Calculated properties

Calculations on alpha-LaB3O6 with r2SCAN meta-GGA yield a constant-volume specific heat (Cv, 298 K) of 0.533 J/(g K).

With r2SCAN meta-GGA, we obtain for AgAlSi3O8 (P-1) a constant-volume specific heat (Cv, 298 K) of 0.594 J/(g K).

Calculations on Mg2PdF8 (C2/m) with r2SCAN meta-GGA yield a constant-volume specific heat (Cv, 298 K) of 0.716 J/(g K).

Calculations on CoInTeO6 (P312) with r2SCAN+U yield a constant-volume specific heat (Cv, 298 K) of 0.397 J/(g K).

With r2SCAN+U, we obtain for Sr6YFe(BO3)6 (R-3) a constant-volume specific heat (Cv, 298 K) of 0.531 J/(g K).

Calculations on PbB5O7F3 (Cmc21) with r2SCAN meta-GGA yield a constant-volume specific heat (Cv, 298 K) of 0.517 J/(g K).

Calculations on RbY(SeO3)2 (Pnma) with r2SCAN meta-GGA yield a constant-volume specific heat (Cv, 298 K) of 0.458 J/(g K).

Calculations on InAlTeO6 (P-31c) with r2SCAN meta-GGA yield a constant-volume specific heat (Cv, 298 K) of 0.427 J/(g K).

With r2SCAN meta-GGA, we obtain for MgZnSi2As4 (I-4) a constant-volume specific heat (Cv, 298 K) of 0.399 J/(g K).

Calculations on monoclinic KClO3 with r2SCAN meta-GGA yield a constant-volume specific heat (Cv, 298 K) of 0.759 J/(g K).

Calculations on CaAgP (Pnma) with r2SCAN meta-GGA yield a constant-volume specific heat (Cv, 298 K) of 0.393 J/(g K).

With r2SCAN+U, we obtain for calcite-type NiCO3 a constant-volume specific heat (Cv, 298 K) of 0.632 J/(g K).

Calculations on BaSr3F8 (Pm-3m) with r2SCAN meta-GGA yield a constant-volume specific heat (Cv, 298 K) of 0.495 J/(g K).

With r2SCAN meta-GGA, we obtain for MgGa2TeO6 (C2/c) a constant-volume specific heat (Cv, 298 K) of 0.485 J/(g K).

Calculations on half-Heusler TiCoAs (F-43m) with r2SCAN meta-GGA yield a constant-volume specific heat (Cv, 298 K) of 0.368 J/(g K).

Calculations on MgMnO(PO4) (Cc) with r2SCAN+U yield a constant-volume specific heat (Cv, 298 K) of 0.705 J/(g K).